With BEEF-vdW, we obtain for TiRhAl2 (P-6m2) (on the lattice of TiAgAl2) a density of states within about 0.2 eV of the Fermi level of 0.934 states/eV per atom and a mean Fermi velocity of 2.808 10⁵ m/s.
Calculations on hexagonal NbCaB$_{4}$ (P6/mmm, hexagonal) with optB88-vdW yield a density of states within about 0.2 eV of the Fermi level of 0.333 states/eV per atom.